DFT results

When C2/m Ni3Sn4(100) on Fddd Sc2Se3(001) is calculated with r2SCAN+rVV10 (remark: this method failed a lab check: work of separation), the work of separation is 1.47 J/m². When cubic BaSnO<sub>3</sub>(100) covered by cubic CaS(100), fit 3 is calculated with r2SCAN+rVV10 with HSE06 band edges, the valence offset (film less substrate) is 0.949 eV and the conduction offset (film less substrate) is 1.76 eV. We ran r2SCAN+rVV10 on cubic Co(111) with a tetragonal MoSi<sub>2</sub>(101) overlayer and found that its work of separation is 4.19 J/m², its shortest distance across is 2.18 Å and its contact potential is -0.0931 eV. We ran r2SCAN+rVV10 with HSE06 band edges on I-42d CuInTe2(001) on Fm-3m LaP(100) and found that its valence offset (film less substrate) is 0.389 eV and its conduction offset (film less substrate) is 1.15 eV.